Calculated properties

[rev-vdW-DF2] IF3 (Cmc21): direction-averaged hole mass mh (harmonic mean) = 1.442 m0
[PBEsol] YAl2Cu3O6 (C2/m) (remark: doubtful): direction-averaged hole mass mh (harmonic mean) = 2.679 m0
[PBE] ordered Ba0.5Sr0.5HfO3 (P4/mmm), +2% biaxial strain in the (001) plane (remark: doubtful): direction-averaged hole mass mh (harmonic mean) = 1.303 m0
[LAK] Hf3SiO8 (Immm), -1.5% biaxial strain in the (100) plane: direction-averaged hole mass mh (harmonic mean) = 1.707 m0, E(ε) − E(0) = 7.432 meV per atom, average in-plane normal stress (+ tensile, − compressive) = -6.577 GPa
[PBE] YSc3Al2N6 (C2), +2% biaxial strain in the (001) plane: direction-averaged hole mass mh (harmonic mean) = 0.412 m0, E(ε) − E(0) = 12.35 meV per atom, average in-plane normal stress (+ tensile, − compressive) = 8.550 GPa
[r2SCAN+D3(BJ)] CdZn3O4 (Cm): direction-averaged hole mass mh (harmonic mean) = 0.475 m0
[vdW-DF-cx] ordered Ba0.5Ca0.5TiO3 (Fm-3m) (remark: doubtful): direction-averaged hole mass mh (harmonic mean) = 1.167 m0
[optB86b-vdW] TiSiO4 (P21) (remark: doubtful): direction-averaged hole mass mh (harmonic mean) = 1.716 m0
[rev-vdW-DF2] Sn7PbO8 (Cm) (remark: doubtful): direction-averaged hole mass mh (harmonic mean) = 1.455 m0
[r2SCAN] SrPbHf2S6 (Amm2): direction-averaged hole mass mh (harmonic mean) = 0.420 m0
[PBE] Sr2GaTaO6 (I4/m) (remark: doubtful): direction-averaged hole mass mh (harmonic mean) = 1.557 m0
[PBEsol] ZrSnSi2O8 (Immm), -3% biaxial strain in the (001) plane: direction-averaged hole mass mh (harmonic mean) = 1.573 m0, E(ε) − E(0) = 46.40 meV per atom, average in-plane normal stress (+ tensile, − compressive) = -25.62 GPa
[LDA] ordered In0.5Al0.5P0.5As0.5 (R3m): direction-averaged hole mass mh (harmonic mean) = 0.136 m0
[LDA] CdMnS2 (Cm), +2.4% uniaxial strain along [100] (remark: doubtful): direction-averaged hole mass mh (harmonic mean) = 0.766 m0
[PBE+D3] Mg2GeSiN4 (P21), +1% biaxial strain in the (010) plane: direction-averaged hole mass mh (harmonic mean) = 1.545 m0
[PBEsol] VTaO4 (Cmc21) (remark: doubtful): direction-averaged hole mass mh (harmonic mean) = 7.167 m0, largest single-site spin moment (m_max) = 1.394 μ_B
[LDA] Mg3NH3 (Pm-3m): direction-averaged hole mass mh (harmonic mean) = 1.387 m0
[PBEsol] ordered Mg0.75Cd0.25O (Cm), at 6 GPa: direction-averaged hole mass mh (harmonic mean) = 2.271 m0
[GLLB-SC] ordered Ga0.75Al0.25P0.25As0.75 (Amm2), +1.6% uniaxial strain along [010], other dimensions held: direction-averaged hole mass mh (harmonic mean) = 0.159 m0
[PBE] cubic K2SnCl6 (Fm-3m) (remark: doubtful): direction-averaged hole mass mh (harmonic mean) = 1.621 m0
[r2SCAN] CsKMnF4 (I4mm): direction-averaged hole mass mh (harmonic mean) = 1.276 m0, largest single-site spin moment (m_max) = 4.611 μ_B
[r2SCAN] LuAlO3 (R32): direction-averaged hole mass mh (harmonic mean) = 1.654 m0
[LDA] LiGaSe2 (Pna21): direction-averaged hole mass mh (harmonic mean) = 0.515 m0
[PBE] Ga2AlBN4 (Pm), -1% biaxial strain in the (001) plane (remark: doubtful): direction-averaged hole mass mh (harmonic mean) = 0.575 m0